Calculated properties

SnPtSe4 (Imma, #74) / PET-OMat-S (machine-learned potential) / enthalpy of formation: -0.39 eV atom⁻¹
Ta7Co (Pm-3, #200) / HSE06 (remark: doubtful: it includes the strain energy of another functional's geometry) / enthalpy of formation: 0.08 eV atom⁻¹
LuLiO2 (P63/mmc, #194) / r2SCAN / enthalpy of formation: -3.10 eV atom⁻¹
ordered Al0.875Ga0.125P0.25As0.75 (Pmm2, #25) / PBEsol / enthalpy of formation: -0.45 eV atom⁻¹
V2Pd (Cmcm) / r2SCAN / enthalpy of formation: -0.13 eV atom⁻¹
In2AgAu3Sn3 (P3m1) / PET-OMat-S (machine-learned potential) / enthalpy of formation: -0.18 eV atom⁻¹
ZrIr2Si (Cmcm, #63) / PBEsol / enthalpy of formation: -0.97 eV atom⁻¹
Ag2GaSbSe4 (Cmme) / PET-MAD-S 1.6 (machine-learned potential) / enthalpy of formation: -0.25 eV atom⁻¹
Ti7W6O30 (P3, #143) / LDA / enthalpy of formation: -2.90 eV atom⁻¹
W2Ru7Co (P3m1, #156) / SevenNet-0 (machine-learned potential) / enthalpy of formation: 0.14 eV atom⁻¹
CaLaAuGa (F-43m, #216) / r2SCAN / enthalpy of formation: -0.72 eV atom⁻¹
Ba4Ti3Se10 (I4/mmm, #139) / HSE06 / enthalpy of formation: -1.70 eV atom⁻¹
Al4B2P5Sb (P3m1, #156) / r2SCAN / enthalpy of formation: -0.24 eV atom⁻¹
Cd2MnPN4 (Fmm2, #42) / MACE-MPA-0 (machine-learned potential) / enthalpy of formation: -0.05 eV atom⁻¹
Ti6Co5Ir (Immm, #71) / r2SCAN / enthalpy of formation: -0.54 eV atom⁻¹
MnIrNiAl (Pmmm, #47) / r2SCAN (remark: doubtful: it relaxed to a cell whose proportions differ from the given one's by over 8%) / enthalpy of formation: -0.65 eV atom⁻¹
TiZrSnS6 (R3) / BEEF-vdW / enthalpy of formation: -1.07 eV atom⁻¹
CuIn2AlO5 (P3m1, #156) / rev-vdW-DF2 / enthalpy of formation: -1.55 eV atom⁻¹
ZnIn3AsSe4 (P1, #1), P1 ordered phase, 44% dissimilar pairs / HSE06 / enthalpy of formation: -0.64 eV atom⁻¹
PdSn3P4 (I-42m) / optB86b-vdW (remark: doubtful: it includes the strain energy of another functional's geometry) / enthalpy of formation: -0.07 eV atom⁻¹
Cd3Hg3S2Te4 (P3m1, #156) / LDA (remark: doubtful: it includes the strain energy of another functional's geometry) / enthalpy of formation: -0.29 eV atom⁻¹
Sc8AsPS4 (Amm2) / MACE-MPA-0 (machine-learned potential) / enthalpy of formation: -1.52 eV atom⁻¹
VRh2 (I4/mmm) / RPA@r2SCAN / enthalpy of formation: -0.29 eV atom⁻¹
InBP2 (P3m1, #156) / SCAN+rVV10 (remark: doubtful: it includes the strain energy of another functional's geometry) / enthalpy of formation: 0.09 eV atom⁻¹
Au2LiSb (P4/mmm, #123) / WC (remark: doubtful: it includes the strain energy of another functional's geometry) / enthalpy of formation: -0.26 eV atom⁻¹
Sc2TaC2 (C2/c, #15) / LDA (remark: doubtful: it includes the strain energy of another functional's geometry) / enthalpy of formation: -0.70 eV atom⁻¹
Pt2CoAl4 (P4/mmm, #123) / HSE06 / enthalpy of formation: -1.02 eV atom⁻¹
FeBi2PbO6 (R3, #146), R3 ordered phase, 29% dissimilar pairs / optPBE-vdW (remark: doubtful: it includes the strain energy of another functional's geometry) / enthalpy of formation: -1.27 eV atom⁻¹
RbKZnTe (F-43m) / MS-B86bl / enthalpy of formation: -0.50 eV atom⁻¹
Sr3Cu2O5 (Cmmm, #65) / r2SCAN / enthalpy of formation: -2.11 eV atom⁻¹
ordered PbS0.5Se0.25Te0.25 (R3m, #160), R3m ordered phase, 10% dissimilar pairs / SevenNet-0 (machine-learned potential) / enthalpy of formation: -0.51 eV atom⁻¹
HfTi3WC5 (R3m) / vdW-DF-C09 / enthalpy of formation: -0.84 eV atom⁻¹